When a (001)-oriented surface of BaScSi (space group P4/nmm) is calculated with GGA-PBE, the surface energy is 0.28 J/m2. We ran r2SCAN meta-GGA on a (010)-oriented surface of HfZr2 (space group C2/m) and found that its surface energy is 1.94 J/m2.